Calculated properties

With DFT-HSE06, we obtain for Os on Sn's site in rutile SnO2 (space group P42/mnm) (charge +1, spin 3/2, about D2h symmetry, nucleus: Sn with 6 O at 2.05 to 2.11 Å, 3.21 Å from the atom with the most spin, mean of 2 alike) (remark: the isotropic part lacks core polarization) an A(¹¹⁹Sn) principal value (smallest in magnitude) of -200 MHz, a principal ¹¹⁹Sn hyperfine coupling constant of intermediate magnitude of -201 MHz and a tin-119 hyperfine tensor eigenvalue with the largest absolute value of -220 MHz. Calculations on an isolated [10-10] wire in vacuum, 0.82 nm in diameter, of Ta<sub>2</sub>N (space group P-3m1) (21 atoms per unit cell, composition Ta<sub>14</sub>N<sub>7</sub>, T = 300 K, transport along the wire axis) with DFT-r2SCAN (remark: not checked against measurements; magnetic here, unlike the bulk, perhaps spuriously; another spin state competes) yield a ballistic conductance of 1.24 G₀, a G<sub>ballistic</sub>/A of 0.183 ×10¹⁵ S/m², an area-normalized ballistic conductance relative to bulk of 0.259, a ratio of electrical conductivity to that of the bulk for a common constant relaxation time of 0.0781 and a relative contribution of the majority spin channel to the total ballistic conductance of 99 %. With DFT-r2SCAN, we obtain for oxygen-site nitrogen (NO) in beta-Ga<sub>2</sub>O<sub>3</sub> (space group C2/m) (charge 0, at a 3-fold site of O, Cs symmetry, atom: the defect's N, with 3 Ga as neighbours) an on-site IFC along the stiffest principal axis (rest of the lattice fixed) of 25.6 eV/Å², a second-largest eigenvalue of the single-atom Hessian (all other atoms frozen) of 24.8 eV/Å² and an on-site force constant along the softest direction (all other atoms fixed) of 5.98 eV/Å². Calculations on an In atom (bonded to 6 O; to 5 O without the defect; 3.91 Å from the defect) at an O vacancy (charge +2; the missing O was bonded to 1 In and 2 Ga; nearest metals Ga at 1.8 Å, In at 1.9 Å, Ga at 2.9 Å, Ga at 3.2 Å and In at 3.7 Å) in amorphous In-Ga-O with In:Ga = 1:1 with HSE06 on r2SCAN geometries (remark: such values missed their lab check, which had only other elements; a learned potential made the glass) yield a ¹¹⁵In quadrupolar coupling constant C_Q of -208 MHz. Calculations on a vacancy–hydrogen defect pair (Vac<sub>In</sub>–H<sub>i</sub>) in InGaZnO<sub>4</sub> (space group P2/m) (ordered-cation cell, In site, coordination number 6 (O), d<sub>avg</sub> = 2.19 Å, M = 1 μB (q = -1), M = 0 μB (q = -2)) with HISS + one-dimensional multiphonon theory with HSE06 coupling (remark: from an extrapolated curve; near or past the s-wave limit, so it only shows fast capture; such values missed their lab check badly, and real capture can be far faster) yield a direct nonradiative multiphonon hole capture cross section at T = 300 K, initial charge state -2 of 4.5e-14 cm². Calculations on the recoil ejection of F from the surface of initially clean Cu(111) with 6.1 F atoms added per nm² (outermost surface F, 3-fold coordinated to Cu, one run after a 4.32 eV kick straight out along the normal, lateral cell area 0.66 nm², 0 K) with r2SCAN molecular dynamics yield a net potential-energy increase ΔE<sub>p</sub> after 8.32 fs of 0.78 eV, a net potential-energy increase ΔE<sub>p</sub> after 18.15 fs of 1.95 eV, a net potential-energy increase ΔE<sub>p</sub> after 28.29 fs of 2.72 eV, a net potential-energy increase ΔE<sub>p</sub> after 43.67 fs of 3.21 eV and a net potential-energy increase ΔE<sub>p</sub> after 62.07 fs of 3.45 eV. Calculations on an O atom (bonded to 1 In and 2 Ga; 3.80 Å from the defect) at interstitial H (charge +1; as a hydroxyl; nearest metals Zn at 2.3 Å, Ga at 2.3 Å, Zn at 2.8 Å, Ga at 2.9 Å and Ga at 3.0 Å) in amorphous 1:3:2 indium-gallium-zinc oxide with HSE06 on r2SCAN geometries (remark: such values missed their lab check; a learned potential made the glass; includes a lasting rearrangement of the glass) yield an electric quadrupole coupling constant C_Q of the O-17 nucleus of 5.35 MHz. With rev-vdW-DF2, we obtain for the elementary step Ni(CH<sub>2</sub>CHCH<sub>2</sub>)<sub>2</sub>* → Ni(CH<sub>2</sub>CHCH<sub>2</sub>)(CH<sub>2</sub>CHCH)* + H* on δ-phase Ni<sub>2</sub>Si(100) in the b < a < c axis setting (Ni termination) with I pre-adsorbed at 4.8 per nm² (surface cell area 1.05 nm²) a transition-state C–H bond length for the bond being broken of 1.88 angstrom, a magnitude of the TS imaginary frequency with the slab atoms held fixed of 519 cm⁻¹, a net Bader charge of the adsorbate at the transition state of -0.24 e and a zero-point energy contribution to the forward activation barrier of -0.16 eV. Calculations on the reaction NH2N(CH3)2(g) → NH2* + N(CH3)2* (dissociative adsorption; NH2 goes to the As atom and N(CH3)2 to the Ga atom) at two bonded surface atoms (bare Ga and bare As) on clean GaAs(110) surface (1.35 nm² surface cell) with r2SCAN+rVV10 (remark: this method missed its lab check on barriers; a spin crossing wasn't calculated) yield a surface reaction barrier from the adsorbed reactant, E<sub>act</sub> of 1.47 eV, an apparent activation energy (TS relative to the separated reactants) of -0.01 eV and a reverse reaction barrier of 1.27 eV. Calculations on interstitial H in amorphous In-Ga-Sn oxide (In:Ga:Sn = 1:1:1) (charge -1, with H bonded to In at 1.76 Å, and 2.49 Å from the nearest O) with DFT-r2SCAN (remark: a learned potential made the glass; this method's wavenumbers just missed their lab check) yield a highest hydrogen mode frequency, harmonic of 1632 cm⁻¹ and a net atomic charge of H from Bader analysis of -0.41 e. Calculations on the reaction B-O + HCl → B-Cl + H-O of one molecule with one B-O bond in borosilicate glass with four B to 15 Si (modelled as Si30B8O72) (at one 1.37 Å bond picked for a low transition state, with the attacked B bonded to 3 O, and the leaving O to 1 B and 1 Si at an angle of 130° to the bond) with r2SCAN+rVV10 (remark: the glass is a bond-switching model; the attacked bond doesn't fully break) yield a calculated Γ-point band gap of the cell at the transition state of 5.42 eV and a calculated E<sub>g</sub> (supercell, Γ, product state) of 5.62 eV. Calculations on a magnesium–tin defect pair (MgHf–SnHf) in monoclinic HfO<sub>2</sub> (space group P2<sub>1</sub>/c) (charge -1, spin 1/2, about C1 symmetry, nucleus: O with 1 Sn at 2.04 Å and 2 Hf at 2.07 to 2.18 Å, 2.72 Å from the atom with the most spin) with DFT-HSE06 (remark: this charge is never the stable one) yield a principal component of A(¹⁷O) with the smallest absolute value of -0.53 MHz, an intermediate-magnitude principal value of the ¹⁷O hyperfine tensor of -0.89 MHz, a ¹⁷O A-tensor eigenvalue of largest magnitude of -21.9 MHz and an A<sub>iso</sub>^core(¹⁷O) of 5.62 MHz. With rev-vdW-DF2, we obtain for the band of the C-H stretch of CH bonded to three Si (one mode per cell) at the reacting site after the step PH3(g) → PH2* + H* (at the two atoms of one dimer (bare Si and bare C)) on clean Si(001)-2×1 (2.4 nm² cell) (remark: not checked against measurements; the product may have lower forms) an infrared intensity I<sub>⊥</sub> (per cell, field perpendicular to the surface plane) of 0.0 km/mol. With DFT-r2SCAN, we obtain for a near-interface Si vacancy, HfO<sub>2</sub>/SiO<sub>2</sub> on (110) Si (at a depth of 2.8 Å in the Si from interface 1, between its upper (110) surface and SiO<sub>2</sub>, site bound to 4 Si) (remark: one site in one model; includes a wider rearrangement of the stack; the same calculation in HSE06 missed its lab check) a spacing of the (q/q−1) and (q+1/q) charge transition levels, U_eff = ε(q/q−1) − ε(q+1/q), at q = 0 of 1.60 eV. With HISS, we obtain for an Al vacancy near the interface of SiO<sub>2</sub> on polar Al<sub>0.25</sub>Ga<sub>0.75</sub>N surfaces (0.6 Å into the Al0.25Ga0.75N from interface 1, the metal face, (0001), of Al0.25Ga0.75N against SiO2, at a site bonded to 3 N + 1 O) (remark: one site in one model; a broken-symmetry spin state; the same calculation in HSE06 missed its lab check) a spacing of the (q/q−1) and (q+1/q) charge transition levels, U_eff = ε(q/q−1) − ε(q+1/q), at q = -1 of 0.73 eV. With PBEsol on HSE06 geometries, we obtain for an N vacancy (charge 0; spin moment 1 μB; 6.0 Å into the GaN from the interface at the N face (000-1) of GaN; nearest its centre are Ga at 1.8 Å, Ga at 1.9 Å and Ga at 1.9 Å) in a stack of Si3N4 on the polar faces of GaN (remark: atoms' shifts narrowly missed their lab check; one small model of the interface) a defect-induced N 1s core-level binding energy shift (initial-state approximation, mean of 3 atoms at 3.2 Å from the defect centre, lower-valued of 2 groups there) of -0.04 eV and an average initial-state N 1s BE shift due to the defect for the 4 atoms in the higher-valued of 2 groups 3.2 Å from its center of 0.03 eV.